MgCo6Ge3Si3 [P-6m2], +2.4% biaxial strain in the (0001) plane, other dimensions held
functional: DFT (PBE)
mean NN distance: 2.396 angstrom
shortest Ge–neighbor distance in the first coordination shell: 2.430 angstrom
longest Ge bond length in the first coordination shell: 2.650 angstrom

NiCuAl [P3m1]
functional: PET-OMat-S (machine-learned potential)
volume per atom: 12.4 Å^3/atom

Ca3Li3SbPAs [P-6, no. 174]
functional: DFT (LDA)
direction-averaged hole mass mh (harmonic mean): 0.238 m_0

BiMnO2S [Fmm2, no. 42]
functional: DFT (PBEsol)
magnetic moment per atom: 0.00 μB per atom

strontium aluminum zirconium oxide SrAl2ZrO6 [P4/mmm, no. 123]
functional: SevenNet-l3i5 (machine-learned potential)
K0: 188 GPa

ordered Hf0.5Zr0.5O2 [Pmmn, no. 59], uniaxially strained by -0.8% along [001]
functional: DFT (PBE)
longest Zr bond length in the first coordination shell: 2.080 angstrom
average strain perpendicular to the loading direction: 0.079 %

ordered CsCuCl1.5Br1.5 [Cm, no. 8], uniaxially strained by +0.8% along [010]
functional: SevenNet-0+D3(BJ) (machine-learned potential)
volume per atom: 27.8 Å^3/atom

VReS3Te [P3m1, no. 156]
functional: vdW-DF-cx
remark: doubtful: it includes the strain energy of another functional's geometry
formation energy per atom: -0.58 eV atom⁻¹